Calculated properties

Calculations on the reaction Si3H8* → SiH3SiH2* + SiH3* on Si-terminated tetragonal MoSi2(112) precovered with 2.4 (CH3)3CN per nm² (periodic surface cell of 1.65 square nanometres) with harmonic transition-state theory on r²SCAN+rVV10//rev-vdW-DF2 (remark: the same calculation in rev-vdW-DF2 missed its lab check on clean surfaces' barriers; the barrier may be too high, as the path starts above the reactants' lowest state; the layer rearranges into a higher form than its reference, and a lower one may exist; only an estimate, as no saddle converged) yield a log10 kf(200 °C) in s⁻¹ of -2.8, a log10 kf(300 °C) in s⁻¹ of -0.3, a log10 kf(400 °C) in s⁻¹ of 1.5, a log10 kb (s⁻¹ per site, unit coverages) at 300 °C of -5.1 and a log10(reaction probability per collision from the gas) at 300 °C, site blocking by the layer ignored of -13.8.

With harmonic transition-state theory on r²SCAN+rVV10//rev-vdW-DF2, we obtain for the reaction IrF5* → IrF4* + F* on Ir(100) (remark: the same calculation in rev-vdW-DF2 missed its lab check on barriers) a log10 kf(200 °C) in s⁻¹ of 7.0, a log10 kf(300 °C) in s⁻¹ of 8.1, a log10 kf(400 °C) in s⁻¹ of 8.9 and a log10 kb (s⁻¹ per site, unit coverages) at 300 °C of 3.7.